- rhombohedral ordered InAs0.875Sb0.125 (R3, rhombohedral), ε_[11-20] = +3%, uniaxial: PBE0 theoretical Eg^dir 0.810 eV
- tetragonal PbSnBeSe3 (I4mm, tetragonal): DFT-HSE06 theoretical Eg^dir 0.907 eV
- ScGeBiTe4, sheet: DFT (LDA) theoretical Eg^dir 0.886 eV
- trigonal HfSn4Se10 (P-3m1, trigonal), under biaxial strain of +1% in the (0001) plane, other dimensions fixed: r²SCAN+rVV10 theoretical Eg^dir 1.247 eV